[rev-vdW-DF2] solid In2(C8H18As)2(Et)4 (C8H18As has SMILES CC(C)(C)[As-]C(C)(C)C), 2 formula units per primitive cell of the P2/c molecular crystal: lowest optical phonon frequency ω_opt(Γ) = 16 1/cm
[rev-vdW-DF2] solid Au(C9H18N2)(hmds) (C9H18N2 has SMILES CC(C)N1[C-]=[N+](C(C)C)CC1), molecular crystal, space group C2/c, 2 formula units per primitive cell: lowest optical phonon frequency ω_opt(Γ) = 20 1/cm